Computed values

crystal, symmetry, case, functional, calculated energy gap [eV]
ordered BaS0.5Se0.5, R3m, -, DFT-HSE06, 3.03
Rb2Li2CaZnSe4, C222, shear strain of +3.38% between the [010] and [001] directions, DFT-HSE06, 3.05
ScZrZn6, P-6m2, with the lattice vectors of YZrZn6, AM05, 0.00
Cu3GaS4, I-42m, -, DFT-PBEsol, 0.00
HgCd2Te3, Pmn21, -, DFT-HSE06, 0.85
MoAs, P-6m2, -2% strain applied along the [0001] axis, DFT-HSE06, 0.00
MnFe2Si, Fm-3m, -, WC, 0.00
Na2HOCl, P4mm, -, GW (G0W0@HSE06), 7.74